Computed values

amorphous InGaZnO4 of low density (5.53 g/cm³), O atom (bonded to 1 In, 1 Ga and 2 Zn at 1.94 to 2.17 Å), defect-free, quenched sample 3 by r2SCAN (remark: such values missed their lab check; a learned potential made the glass; the sign means little, as η is near 1) -> quadrupole coupling C_Q of ¹⁷O 2.28 MHz, field-gradient asymmetry η 0.99
amorphous indium gallium zinc oxide with an atomic ratio of In:Ga:Zn = 5:1:6, O atom (bonded to 1 In and 3 Zn; 3.84 Å from the defect) at interstitial H (charge +1; as a hydroxyl; nearest metals In at 2.5 Å, In at 2.7 Å, In at 2.7 Å, Zn at 2.8 Å and Zn at 3.0 Å) by r2SCAN (remark: such values missed their lab check; a learned potential made the glass) -> quadrupole coupling C_Q of ¹⁷O -3.20 MHz, field-gradient asymmetry η 0.88
amorphous In-Ga oxide (In:Ga = 1:1), O atom (bonded to 3 In and 1 Ga; 3.41 Å from the defect) at an O vacancy (charge 0; the missing O was bonded to 3 In and 1 Ga; nearest metals Ga at 1.7 Å, In at 2.0 Å, In at 2.5 Å, In at 2.7 Å and In at 3.2 Å) by HSE06 on r2SCAN geometries (remark: such values missed their lab check; a learned potential made the glass; it may ionize in a larger cell) -> quadrupole coupling C_Q of ¹⁷O 2.18 MHz
amorphous In-Zn mixed oxide with a molar In-to-Zn ratio of 1:1, O atom (bonded to 3 In and 1 Zn; 3.06 Å from the defect) at interstitial H (charge +1; as a hydroxyl; nearest metals Zn at 2.3 Å, Zn at 2.5 Å, In at 2.6 Å, Zn at 2.9 Å and In at 2.9 Å) by LAK on r2SCAN geometries (remark: such values missed their lab check; a learned potential made the glass) -> quadrupole coupling C_Q of ¹⁷O 2.65 MHz